Computed values

According to r²SCAN+rVV10, tricarbonyl(trimethylenemethane)ruthenium adsorbed on a full inhibitor layer of butanoic acid (bound by nPrCOOH → C4H7O2* + ½ H2; 5.6 per nm²) on bare TiN(100) slab (1.78 nm² supercell) (remark: its electronic state is in doubt) has a minimum O(molecule)–H(inhibitor) distance of 2.52 Å, a height of the precursor Ru atom above the topmost heavy atom of the undisturbed layer of 2.6 Å and a sum of the Bader net atomic charges over the adsorbed molecule of -0.01 e. At the r²SCAN+rVV10 level, Mo(CO)6 adsorbed on a full inhibitor layer of octylphosphonic acid (bound by OctPO3H2 → OctPO3H2*; 4.5 per nm²), less one molecule per cell, on a-Al2O3 with an OH site density of 7.2 sites/nm² (1.11 nm² supercell) (remark: one patch of a glass that a learned potential made; the reference layer relaxed to a lower form; the slab has a lower form) shows a minimum O(molecule)–H(inhibitor) distance of 2.59 Å, a height of the precursor Mo atom above the topmost heavy atom of the undisturbed layer of -0.5 Å and a sum of the Bader net atomic charges over the adsorbed molecule of -0.04 e. At the r²SCAN+rVV10 level, tricarbonyl(trimethylenemethane)ruthenium adsorbed on a full inhibitor layer of 1,2-ethanedithiol (bound by ethanedithiol → C2H5S2* + ½ H2; 3.2 per nm²) on bare Ru(0001) (1.57 nm² cell) shows a minimum O(molecule)–H(inhibitor) distance of 2.46 Å, a height of the precursor Ru atom above the topmost heavy atom of the undisturbed layer of 3.2 Å and a sum of the Bader net atomic charges over the adsorbed molecule of -0.05 e. At the r²SCAN+rVV10 level, Hf(NO3)4 adsorbed on a full inhibitor layer of aniline (bound by aniline + OH* → C6H6N* + H2O; 4.2 per nm²) on a-HfO2 with an OH site density of 6.7 sites/nm² (1.19 nm² supercell) (remark: one patch of a glass that a learned potential made) shows a minimum O(molecule)–H(inhibitor) distance of 2.51 Å, a height of the precursor Hf atom above the topmost heavy atom of the undisturbed layer of 1.4 Å and a sum of the Bader net atomic charges over the adsorbed molecule of -0.06 e.